HgZnTe₂ (P3m1, trigonal), Cl_{Te} (next to 4 Hg), sublattice concentration 1/16 by GGA-PBEsol → ΔE_sub 0.12 eV
CsC₂O₂ (C2/m, monoclinic), N_{C}, sublattice concentration 1/16 by DFT-LDA (remark: doubtful: it includes the strain energy of another functional's geometry) → ΔE_sub 1.37 eV
In3Se2S (C2/m), I substituting for S, 1 in 6 by DFT-LDA (remark: doubtful: it includes the strain energy of another functional's geometry) → ΔE_sub 0.38 eV
Cu₃PS₂Se₂ (Pmn2₁, orthorhombic), I_{Se} (site 1 of 2), sublattice concentration 1/8 by SevenNet-l3i5 (machine-learned potential) → ΔE_sub 0.42 eV